Simulation summary

When ZnSnS2 (C2/m) is calculated with HSE06 (remark: doubtful), the m_e* is 0.17 m_e.

When HgZn3Se3Te (P3m1) is calculated with HSE06 (remark: doubtful: the gap is so narrow that the bands may be inverted), the m_e* is 0.07 m_e.

We ran rVV10 on monoclinic BiSbSTeSe (#8) (remark: doubtful: the gap is so narrow that the bands may be inverted) and found that its m_e* is 0.29 m_e.

We ran GLLB-SC on Ca2TeCl2 (P-3m1) and found that its m_e* is 0.52 m_e.

We ran PBEsol+D3 on tetragonal strontium orthosilicate (#139) and found that its m_e* is 0.54 m_e.

We ran rVV10 on monoclinic NiPtO₄ (#12) (remark: doubtful: the gap is so narrow that the bands may be inverted) and found that its m_e* is 0.96 m_e.

When Mg3Ta2O8 (R-3m) is calculated with PBEsol, the m_e* is 0.44 m_e.

We ran TASK on rhombohedral YLi₂RbCl₆ (#148) (remark: doubtful) and found that its m_e* is 3.11 m_e.

We ran HSE06 on SrSiP2 (I-42d) and found that its m_e* is 0.53 m_e.

We ran PBEsol on tetragonal ZnPb₄S₃Se₂ (#107) (remark: doubtful: the gap is so narrow that the bands may be inverted) and found that its m_e* is 0.22 m_e.

We ran TASK on orthorhombic Rb₃Br₂Cl (#63) and found that its m_e* is 0.44 m_e.

We ran r2SCAN on tetragonal SnCaAg₂S₄ (#121) and found that its m_e* is 0.26 m_e.

When rhombohedral NaICl₂ (#166) is calculated with r2SCAN, the m_e* is 1.14 m_e.

We ran HSE06 on tetragonal Hg₂CuBS₄ (#82) and found that its m_e* is 0.17 m_e.

We ran PBEsol on tetragonal LiNaK₂Te₂ (#115) and found that its m_e* is 0.22 m_e.

We ran PBEsol on orthorhombic Cd₃SSeTe (#44) and found that its m_e* is 0.06 m_e.

We ran PBEsol on orthorhombic SnPbMg₂S₄ (#25) and found that its m_e* is 0.25 m_e.

When trigonal InZnRbBr₆ (#149) is calculated with r2SCAN+D3(BJ)-ATM, the m_e* is 0.60 m_e.

When monoclinic ScY₂GaN₄ (#8) is calculated with r2SCAN, the m_e* is 0.35 m_e.

When Sr3La2O6 (I4/mmm) is calculated with PBEsol, the m_e* is 0.40 m_e.

When hexagonal ZnLaMg₂P₃ (#194) is calculated with HSE06, the m_e* is 0.43 m_e.

We ran HISS on Mg2HgZn5Te8 (P3m1) and found that its m_e* is 0.13 m_e.

When LiAuF4 (I4/mcm) is calculated with LDA (remark: doubtful), the m_e* is 1.46 m_e.

When rhombohedral IrKSe₂ (#166) is calculated with r2SCAN, the m_e* is 0.34 m_e.

We ran r2SCAN+SOC on Ti2Hf5C7 (R3m) and found that its m_e* is 0.50 m_e.

When Li2LaInTe4 (P2/m) is calculated with r2SCAN+D3(BJ), the m_e* is 1.16 m_e.

We ran LDA on monoclinic Zn₂Mg₂Se₃Te (#8) and found that its m_e* is 0.11 m_e.

We ran PBEsol on trigonal Zn₃HgMg₂S₆ (#156) and found that its m_e* is 0.16 m_e.

When orthorhombic ordered Mg₀.₇₅Hg₀.₂₅O (#47) is calculated with r2SCAN, the m_e* is 0.26 m_e.

When monoclinic AuCsO₂ (#12) is calculated with r2SCAN+rVV10 (remark: doubtful: it relaxed to a cell whose proportions differ from the given one's by over 8%), the m_e* is 1.28 m_e.

When rhombohedral Sn₂HgZnO₆ (#146) is calculated with mTASK, the m_e* is 0.19 m_e.

We ran optPBE-vdW on tetragonal GaMg₂KO₄ (#121) and found that its m_e* is 0.35 m_e.